Formula; Case; Theory; Remark; Result
the reaction Rh(cod)(Cp)* → Rh(cod)* + (Cp)* on Rh(111) precovered with 5.1 H per nm²; 1.57 nm² cell, cod: 1,5-cyclooctadiene; harmonic transition-state theory on RPBE//rev-vdW-DF2; "the path may rise further; any barrier to entering the layer is left out; only an estimate, as no saddle converged; may be too fast, as any rise to the separated fragments isn't counted"; log10 of the reaction probability per collision from the gas (300 °C, if the layer doesn't block it) -15.8
the reaction N2H4* → 2 NH2* on Mo(110) precovered with 1.7 (Cp) per nm²; 1.75 nm² cell; harmonic transition-state theory on r2SCAN+rVV10//rev-vdW-DF2; "the same calculation in rev-vdW-DF2 missed its lab check on clean surfaces' barriers; any barrier to entering the layer is left out"; log10 of the reaction probability per collision from the gas (300 °C, if the layer doesn't block it) 0.0
the reaction N2H4* → NH2NH* + H* on Ru(0001) precovered with 1.3 PhEt per nm²; 1.59 nm² cell, PhEt: ethylbenzene; harmonic transition-state theory on r2SCAN+rVV10//rev-vdW-DF2; "the same calculation in rev-vdW-DF2 missed its lab check on clean surfaces' barriers; any barrier to entering the layer is left out"; log10 of the reaction probability per collision from the gas (300 °C, if the layer doesn't block it) 0.0
dissociation of adsorbed Ti(CH3)Cl3 into adsorbed Ti(CH3)Cl2 and adsorbed Cl on the Si-terminated (021) surface of C49-TiSi2 (indexed with a < c < b); -; harmonic transition-state theory on RPBE//rev-vdW-DF2; DFT didn't follow the whole path; log10 of the reaction probability per collision from the gas (300 °C) -10.0
reaction Al(C2H5)3* → Al(C2H5)2* + C2H5* on Al/Ni-terminated NiAl(110) precovered with 3.2 C2H5 per nm²; A = 0.94 nm²; harmonic transition-state theory on RPBE//rev-vdW-DF2; "the saddle has no imaginary mode on a rigid slab; may be too fast, as any rise to the separated fragments isn't counted"; log10 of the reaction probability per collision from the gas (300 °C, if the layer doesn't block it) -20.0
Si3H8 dissociation into SiH3SiH2 and SiH3 on the Si-terminated (011) surface of IrSi (lattice axes b < a < c); -; harmonic transition-state theory on RPBE//rev-vdW-DF2; "it probably has a faster way to split; only an estimate, as no saddle converged"; log10 of the reaction probability per collision from the gas (300 °C) -11.6
*C2H4 → *CH2CH + *H on CH*-precovered Ir(111), 7.8 CH* nm⁻²; A = 1.03 nm²; harmonic transition-state theory on r2SCAN+rVV10//rev-vdW-DF2; "the same calculation in rev-vdW-DF2 missed its lab check on clean surfaces' barriers; any barrier to entering the layer is left out"; log10 of the reaction probability per collision from the gas (300 °C, if the layer doesn't block it) 0.0
MoCl5(ads) → MoCl4(ads) + Cl(ads) on MoSi2(112) (tetragonal, Si termination, Mo precoverage 19.4 nm⁻²); A = 1.24 nm²; harmonic transition-state theory on rev-vdW-DF2; "this method missed its lab check on clean surfaces' barriers; the saddle has no imaginary mode on a rigid slab; may be too fast, as any rise to the separated fragments isn't counted; further bonds break past the saddle"; log10 of the reaction probability per collision from the gas (300 °C) 0.0
the reaction AlH2(CH3)* → AlH(CH3)* + H* on Al/Ir-terminated IrAl(110); -; harmonic transition-state theory on RPBE//rev-vdW-DF2; -; log10 of the reaction probability per collision from the gas (300 °C) 0.0
reaction Cu(acac)2* → Cu(CH3C(O)CHC(CH2)O)(acac)* + H* on Al-terminated θ-CuAl2(001) precovered with 5.5 CH3 per nm²; 1.83 nm² cell, acac: acetylacetonate; harmonic transition-state theory on optB88-vdW//rev-vdW-DF2; "the same calculation in rev-vdW-DF2 missed its lab check on clean surfaces' barriers; the surface itself rearranges; the layer rearranges into a higher form than its reference, and a lower one may exist; may be too fast, as any rise to the separated fragments isn't counted"; log10 of the reaction probability per collision from the gas (300 °C, if the layer doesn't block it) 0.0
dissociation of adsorbed HCN into adsorbed CN and H on the Hf/N-terminated HfN(100) surface; -; harmonic transition-state theory on optB88-vdW//rev-vdW-DF2; the same calculation in rev-vdW-DF2 missed its lab check on barriers; log10 of the reaction probability per collision from the gas (300 °C) 0.0